{"formula": "alpha-quartz SiO2", "sg": "P3221, #154", "case": "Hf substituting for Si complexed with Hf substituting for Si (Hf_Si–Hf_Si), most stable configuration of each charge state", "xc": "HSE06", "remark": "the supercell may bias an open shell's anisotropy; not checked against measurements", "change in charged-state formation energy at EF = VBM, q = -1, hydrostatic ΔV/V = -1.5% [meV]": 154, "change in charged-state formation energy at EF = VBM, q = -1, hydrostatic ΔV/V = +1.5% [meV]": -148, "strain-induced shift in formation energy under -2% in-plane biaxial strain on (001), q = -1, EF = E_VBM [meV]": 380, "change in defect formation energy at -1% strain under uniaxial stress along [100] for charge state -1, most favorable orientation, Fermi level at the VBM [meV]": 60, "change in defect formation energy at +1% strain under uniaxial stress along [100] for charge state -1, most favorable orientation, Fermi level at the VBM [meV]": -144}
{"formula": "m-HfO2", "case": "O vacancy complexed with Mg substituting for Hf (V_O–Mg_Hf), O site type: 4 × Hf at mean 2.20 Å, spin polarization 1 μB at q = -1 and 0 μB at q = -2, metastable minimum used for q = -1", "xc": "HSE06", "remark": "such values missed their lab check", "lattice relaxation energy in charge state -1, starting from the relaxed structure of charge state -2 [eV]": 1.01, "Huang–Rhys factor in charge state -1, starting from the geometry of charge state -2": 30, "effective phonon energy at charge -1, -1/-2 configuration coordinate [meV]": 27, "lattice relaxation energy in charge state -2, starting from the relaxed structure of charge state -1 [eV]": 0.99, "Huang–Rhys factor in charge state -2, starting from the geometry of charge state -1": 29, "effective phonon energy at charge -2, -1/-2 configuration coordinate [meV]": 27}